First-principles data

CsTl2PaBr8 in P2/m was studied in r2SCAN+rVV10, where its distance to the next valence band equals 0.22 eV. Li3LaTe3 in R-3 was studied in r2SCAN+rVV10, where its distance to the next valence band equals 0.00 eV.